PbCa₃I₈ (R-3m) by r2SCAN+rVV10 -> nearest neighbours (Ca–I) 3.13 Å, nearest neighbours (Pb–I) 3.22 Å
Al₅IrCa (P4/mmm) by r²SCAN -> resistivity times mean free path along worst axis 25.0 ×10⁻¹⁶ Ω m²